DFT results

According to r2SCAN ΔSCF on r2SCAN+rVV10 geometries, a surface Zn atom (bonded to 2 F and 2 O, and to Cl of the adsorbate; 1.2 Å below the adsorbate-free surface's top heavy atom) beside reacted AlCl3 (split into AlCl2 (on F and O) and Cl (on Zn)) on ZnO(10-10) (wurtzite), fluorinated, 11.9 F per square nanometre (coverage = 0.75/nm2) (remark: its lab check passed, but had no case like this; the surface is metastable, as it has a lower form; other products may be lower) has a zinc 2p3/2 core-electron binding energy shift (ΔCEBE) from the same level in the substrate of 0.47 eV, a Zn 2p3/2 BE shift from the substrate line (initial-state part only) of -0.07 eV and a screening component of the substrate-referenced zinc 2p3/2 binding-energy shift of 0.54 eV.